DFT results

r²SCAN+rVV10 gives rhombohedral CaAg3Te3 (#148) a density of states at the Fermi energy including spin-orbit interaction of 0.45 per eV per atom.

r2SCAN meta-GGA gives monoclinic Ti2Pd5 (#15) a reflection dip wavelength λ_dip of 520 nm and a reflectance at the dip of 53 %.

r2SCAN meta-GGA predicts that Ni2In-type MnCoSi has an unscreened Drude plasma frequency ħω_p of 3.56 eV, a smallest principal value of unscreened ħω_p of 1.42 eV, a first (lowest) plasmon energy of 20.41 eV, a localised surface plasmon Q factor (−ε_1/ε_2) for 633 nm light of 0.12, a solar-weighted absorptance of an optically thick sample of 42 % and a daylight transmission at 10 nm thickness of 23 %.

r2SCAN meta-GGA gives orthorhombic Cu4Au3Zn (#71) a bulk elastic modulus of 153 GPa.